Computed values

With HSE06, we obtain for Gd2BiO2 [Fmmm] a theoretical band-gap energy of 0.00 eV.